DFT results

compound, space group, system, method, remark, result
Ba2Rh, P42/mnm, "(101) surface, 7.7 Å film", DFT-PBEsol, -, mean density of states in a window of roughly ±0.2 eV centred on EF 0.951 states/eV per atom
tetragonal Br2 Cs1 F2 Rb1, I4mm, "(100) facet, 8.3 Å slab", DFT-r2SCAN, -, valence band maximum below the vacuum level 4.78 eV
TiPt3SSe7, Cm, "Sb substituting for Pt (site 3 of 3), 1 in 6", rVV10, doubtful: it relaxed to a cell whose proportions differ from the given one's by over 8%, mean density of states in a window of roughly ±0.4 eV centred on EF 0.273 states/eV per atom
triclinic Al1 As4 In5 P2, P1, -, DFT-HSE06, -, ΔHf -0.39 eV atom⁻¹
monoclinic In1 Sb1 Se1, Pm, -, r²SCAN+rVV10, -, V/N 33.4 Å3/atom
monoclinic Mo3 S4 Se4 Ta1, Pm, -, r²SCAN+D3(BJ), -, V/N 19.5 Å3/atom
monoclinic As5 Ga1 In5 Sb1, Cm, "substitutional tellurium on the arsenic site (site 1 of 5), substitution level 1/15", PET-OMAD-S (machine-learned potential), -, substitution energy E_sub -0.12 eV
In1 Sb1 Te2, -, two-dimensional crystal, DFT-r2SCAN, -, workfunction 3.97 eV
monoclinic Cr1 N4 Ta1 Ti2, P2/m, -, r²SCAN-L, -, mean density of states in a window of roughly ±0.4 eV centred on EF 0.519 states/eV per atom; DOS spin polarization near EF 10.40 %; maximum site-projected spin moment 2.299 Bohr magnetons
SrCaSi4, I-4m2, -, DFT (LDA), -, mean density of states in a window of roughly ±0.2 eV centred on EF 0.276 states/eV per atom
trigonal Al1 In2 P1 Sb2, P3m1, "neutral indium on the aluminum site (next to 4 Sb), cell size N_atoms = 48", DFT-r2SCAN, -, "avg. 1NN radial relaxation around the defect (+ outward, − inward) 0.113 Å; maximum host-atom displacement 0.146 Å"
K2NiF4-type Rb₂NiF₄, -, "substitutional copper on the nickel site, substitution level 1/4", DFT-PBEsol, -, net magnetic moment of the simulation cell (spin only) 1 Bohr magnetons; maximum site-projected spin moment 1.557 Bohr magnetons
K2Te3, Pnma, "Cs substituting for K, 1 in 24", r²SCAN+rVV10, doubtful: it includes the strain energy of another functional's geometry, substitution energy E_sub -0.04 eV
tetragonal Cu1 Ge2 Pd1 Sr1, I4̄m2, "(100) facet, 8.6 Å slab", HSE12, -, workfunction 3.88 eV
monoclinic Co1 Pd3 Si4, Pm, "substitutional nickel on the cobalt site, substitution level 1/4", WC, doubtful: it includes the strain energy of another functional's geometry, substitution energy E_sub 0.14 eV
Nb1 Ru3 Ti2, -, "(110)-oriented film, approx. thickness: 9 Å, orientation: {110} (parent cubic basis)", DFT-HSE06, -, workfunction 4.63 eV